HSE06 run on Mg3Sb2 [Ia-3] finished: theoretical bandgap energy = 1.77 eV; vs experiment: Mg3Sb2 (α, P-3m1): band gap = 0.82 eV (298 K)
r2SCAN run on Zr₂Ir₃Ge [R3̄m] finished: theoretical bandgap energy = 0.00 eV
HSE06 run on Fr₂B₁₂H₁₂ [Fm3̄] finished: theoretical bandgap energy = 6.22 eV
HSE06 run on La2WC3 [Cmce] finished: theoretical bandgap energy = 0.39 eV
HSE06 run on ordered Cs₁.₅K₀.₅TcO₄ [C2/m] finished: theoretical bandgap energy = 1.56 eV
HSE06 run on LuP₅O₁₄ [C2/c] finished: theoretical bandgap energy = 7.47 eV
HSE06 run on C₄H₁₈N₂O₉P₂ [P1̄] finished: theoretical bandgap energy = 7.42 eV
HSE06 run on C4H6NiO6 [P21/c] finished: theoretical bandgap energy = 5.76 eV
r²SCAN+rVV10 run on TlZnSbSe3 [P21/m] finished: theoretical bandgap energy = 1.10 eV
HSE06 run on K₂Co(SO₄)₂·6H₂O Tutton's salt finished: theoretical bandgap energy = 5.13 eV
HSE06 run on ThB₁₂H₁₂ [Cc] finished: theoretical bandgap energy = 0.93 eV
r2SCAN run on Ti₂Ta₄V [P1̄] finished: theoretical bandgap energy = 0.00 eV
r²SCAN+rVV10 run on SrSnTe₂ [P2₁/c] finished: theoretical bandgap energy = 0.83 eV
HSE06 run on KFe(SO4)2·H2O [P21/m] finished: theoretical bandgap energy = 3.65 eV
r2SCAN run on scheelite LiHoF₄ (remark: 4f levels left out) finished: theoretical bandgap energy = 8.88 eV
r2SCAN run on Li3Cm(BO3)2 [P21/c] finished: theoretical bandgap energy = 4.31 eV